At the DFT-r2SCAN level, B substituting for Si at the Σ3 (112)[1-10] symmetric tilt grain boundary in fluorite CoSi2 (2.89 at/nm² of solute) shows a minimum B-Co distance of 1.96 Å, a minimum B-Si distance of 2.32 Å, a q_Bader(B solute) of -0.25 e and a Δδ_n (normal expansion, relative to clean GB) of -0.16 Å.